{"formula": "hcp Au", "sg": "P63/mmc", "case": "+1% uniaxial strain along [11-20], other dimensions held", "xc": "DFT (LDA)", "electronic density of states near the Fermi level (within about 0.2 eV) [states/eV per atom]": 0.286, "⟨vF⟩ [10⁵ m/s]": 13.43}
{"formula": "CdScY", "sg": "I4mm, #107", "xc": "DFT-r2SCAN", "electronic density of states near the Fermi level (within about 0.2 eV) [states/eV per atom]": 1.548, "⟨vF⟩ [10⁵ m/s]": 1.998, "Drude plasma energy ħω_p averaged over directions [eV]": 2.895, "intraband plasma energy for polarisation parallel to the basal plane [eV]": 3.041, "intraband plasma energy for polarisation parallel to the c axis [eV]": 2.579, "(ρλ)_avg over directions [10⁻¹⁶ Ω m²]": 14.59}
{"formula": "MgNi4Sb", "sg": "F-43m, #216", "xc": "DFT-r2SCAN", "electronic density of states near the Fermi level (within about 0.2 eV) [states/eV per atom]": 0.839}
{"formula": "NbIr2Cu", "sg": "I4/mmm", "xc": "DFT-r2SCAN", "electronic density of states near the Fermi level (within about 0.2 eV) [states/eV per atom]": 0.528, "⟨vF⟩ [10⁵ m/s]": 5.381, "Drude plasma energy ħω_p averaged over directions [eV]": 5.687, "intraband plasma energy for polarisation parallel to the basal plane [eV]": 4.964, "intraband plasma energy for polarisation parallel to the c axis [eV]": 6.910, "(ρλ)_avg over directions [10⁻¹⁶ Ω m²]": 9.560}
{"formula": "In4NP2Sb", "sg": "P-4m2, #115", "xc": "DFT (LDA)", "electronic density of states near the Fermi level (within about 0.2 eV) [states/eV per atom]": 0.123}
{"formula": "Mg2Pd2Zn", "sg": "Immm", "xc": "DFT-r2SCAN", "electronic density of states near the Fermi level (within about 0.2 eV) [states/eV per atom]": 0.291}
{"formula": "CaNiO6Ru", "sg": "P312, #149", "case": "at the lattice parameters of BaRuNiO6", "xc": "DFT-HSE06", "remark": "doubtful: the run may have ended in a false, metastable or unconverged electronic or spin state", "electronic density of states near the Fermi level (within about 0.2 eV) [states/eV per atom]": 0.181}
{"formula": "AgSiY2", "sg": "Fm-3m, #225", "xc": "HSE12s", "electronic density of states near the Fermi level (within about 0.2 eV) [states/eV per atom]": 0.562, "⟨vF⟩ [10⁵ m/s]": 4.035}
{"formula": "GaInPSb", "sg": "P4/nmm, #129", "case": "at the lattice parameters of InGaSbAs", "xc": "GAM", "remark": "doubtful", "electronic density of states near the Fermi level (within about 0.2 eV) [states/eV per atom]": 0.462}
{"formula": "NiTa", "sg": "P4/nmm, #129", "case": "(001) in-plane biaxial strain of +1.5%", "xc": "r²SCAN+SOC", "electronic density of states near the Fermi level (within about 0.2 eV) [states/eV per atom]": 0.521, "⟨vF⟩ [10⁵ m/s]": 4.453, "strain energy per atom [meV/atom]": 6.266, "mean in-plane stress σ∥ (positive = tensile) [GPa]": 4.655}
{"formula": "Ag2InLa3", "sg": "P4/mmm, #123", "case": "at the lattice parameters of Mg2La3In", "xc": "DFT-HSE06", "remark": "doubtful: the average over energy may be far from the value at the Fermi level itself, and can even change the other way", "electronic density of states near the Fermi level (within about 0.2 eV) [states/eV per atom]": 0.897}
{"formula": "F5PdRb2", "sg": "P4/mmm, #123", "case": "(100) in-plane biaxial strain of +1.2%", "xc": "BLYP", "electronic density of states near the Fermi level (within about 0.2 eV) [states/eV per atom]": 0.072}